Simulation summary

V_O–S complex near the a-HfO2/a-InGaZn4O7 interface, a-HfO2 side of interface 1, d = 0.2 Å by HISS (remark: one site in one model; one charge is only metastable; the defect moves or rebonds away from this site; includes a wider rearrangement of the stack; its depth differs with its charge; the same calculation in HSE06 missed its lab check) -> +4/+3 CTL referenced to the VBM of amorphous InGaZn4O7 3.87 eV
V_O–N complex near the a-Al2O3/a-InGaZn4O7 interface, a-Al2O3 side of interface 1, d = 1.9 Å by DFT-r2SCAN (remark: one site in one model; one charge is only metastable; the glass itself may hold the carrier; includes a wider rearrangement of the stack; the same calculation in HSE06 missed its lab check) -> +5/+4 CTL referenced to the VBM of amorphous InGaZn4O7 -0.46 eV